Computed values

Compound & Symmetry & System & Functional & Remark & Result \\
\hline
CsRb3K2As2 & P3m1 & -2% uniaxial strain along [0001] & MS-PBEl & - & theoretical band gap 0.44 eV \\
trigonal Cu2 In1 La1 O4 & P3̄m1 & +3% (0001) biaxial strain & DFT-PBEsol & without LO-TO splitting & highest phonon wavenumber at q = 0 (without LO–TO splitting) 699 cm⁻¹ \\